We ran PBEsol on rescaled r2SCAN geometries on P bound to the Si vacancy in cobalt disilicide (Fm-3m) (remark: not checked against measurements) and found that its base-10 logarithm of the number of vacancies per host atom needed to bind half of the phosphorus atoms at 100 °C is -47.0, its base-10 logarithm of the number of vacancies per host atom needed to bind half of the phosphorus atoms at 400 °C is -25.9 and its base-10 logarithm of the number of vacancies per host atom needed to bind half of the phosphorus atoms at 800 °C is -16.1.